## Mn₃ReAl₂ (Amm2)
DFT-HSE06 results
DOS near E_F (about ±0.4 eV): 0.456 states/eV per atom

## CuAgAl2S3Te (P1)
evGW0@r²SCAN results
calculated energy band gap: 2.30 eV

## In₂Al₆SnSb₇ (Imm2), middle dopant–dopant configuration
DFT-HSE06 results
remark: doubtful: the cells may differ in a second way, such as a distortion that only some of them made, so their differences needn't come from the stated change
calculated widest band gap in the vicinity of the Fermi level: 0.919 eV

## Bi3SbS6, (110) film, about 8 Å thick (on the ordered crystal's own axes), with Te for the outermost S
DFT-PBEsol results
calculated energy band gap: 0.48 eV

## Cs₆Pt₃CP₅ (P1), two widely spaced dopants
DFT-r2SCAN results
a-axis length: 9.254 Å
lattice parameter b: 10.28 Å
lattice parameter c: 10.29 Å
d_min(C–C): 5.135 Å

## YZn2Ge2 (Cmcm)
SG4 results
remark: doubtful: it includes the strain energy of another functional's geometry
formation energy per atom: -0.45 eV atom⁻¹

## Y₂Co₂Ga (Cmmm), (100) surface, 3.7 Å thick film
DFT-r2SCAN results
magnetic moment: 0.40 μB/atom

## HfRhPtIn (I-4m2)
DFT-HSE06 results
calculated energy band gap: 0.00 eV

## La₃Ag₂Al₇ (R3̄m)
r²SCAN+rVV10 results
DOS near E_F (about ±0.4 eV): 0.388 states/eV per atom

## Nb₆C₃N (R3), neutral C-on-N antisite (C(N)), 40-atom supercell, elemental reference states
r²SCAN+D3(BJ) results
energy of formation: 1.42 eV

## InAl₂Sb₃ (Cc), (010) surface, 6.7 Å thick film
r²SCAN+D3(BJ) results
electron affinity χ: 4.59 eV

## LiCa₂NTe (P4/mmm), substitutional Co on the Li site (Co(Li)), 1/6 substitution
DFT-r2SCAN results
total spin moment m_s of the cell: 2.075 μ_B
largest single-site spin moment (m_max): 1.890 μ_B